Simulation summary

Q: What does r²SCAN+rVV10 give for a surface Mo atom (bonded to 10 Mo, and to W of the adsorbate; level with the adsorbate-free surface's top heavy atom; one of 2 alike) beside the adsorbed product of the step WF4* → WF3* + F* (earlier: WF6 dissociates at its bond to F, then the fragment gives F to the face) on clean (110) surface of molybdenum (adsorbate coverage of 0.89 per nm²) (remark: the product may have lower forms)?
A: The length of the shortest molybdenum–molybdenum bond is 2.66 Å, the longest Mo–Mo bond is 3.22 Å and the Mo–W bond length to the adsorbate is 2.55 Å.